First-principles data

Compound, Method, Remark, Binding energy to the surface (negative if bound) [eV], "Formation energy referenced to solid Al and gas-phase CH4, HCl and H2 [eV]"
AlH(CH3)Cl adsorbed on Al-terminated γ-TiAl(110), RPBE//rev-vdW-DF2, the same calculation in rev-vdW-DF2 missed its lab check, -1.19, -1.18